formula  space group  case  theory  remark  solute-vacancy binding energy (positive if they attract) [eV]
V2AlC  P63/mmc  Be migration by the vacancy mechanism, on Al's site, paired with a vacancy of Al  r²SCAN  not checked against measurements  -0.07
TiSi  Pnma  Cu diffusion via vacancies, Ti-site substitution plus Ti vacancy, b < c < a cell convention  RPBE on r2SCAN geometries  not checked against measurements  0.24
Ta<sub>2</sub>C  P-3m1  Na diffusion via vacancies, occupying the Ta lattice site, associated with a missing Ta atom  r²SCAN  not checked against measurements  1.35
TiAlN<sub>2</sub>  I4<sub>1</sub>/amd  Ir diffusion via vacancies, atomically ordered alloy, impurity substituting for nitrogen and paired with a vacant nitrogen site  optB86b-vdW on r2SCAN geometries  not checked against measurements  1.21
OsAl  Pm-3m  Na diffusion via vacancies, occupying the Al lattice site, associated with a missing Al atom  PBEsol on r2SCAN geometries  not checked against measurements; a lower, disordered structure isn't counted; in the lowest pair an atom of Os has filled the Al vacancy and left its own site empty  0.70
TaC  Fm-3m  Hf diffusion via vacancies, occupying the Ta lattice site, associated with a missing Ta atom  optB86b-vdW on r2SCAN geometries  not checked against measurements  -0.03
NbN  P-6m2  Cd migration by the vacancy mechanism, on Nb's site, paired with a vacancy of Nb  PBEsol on r2SCAN geometries  not checked against measurements  0.58
HfB<sub>2</sub>  P6/mmm  Mg diffusion via vacancies, occupying the Hf lattice site, associated with a missing Hf atom  RPBE on r2SCAN geometries  not checked against measurements; may not be converged with the cell's size  -0.32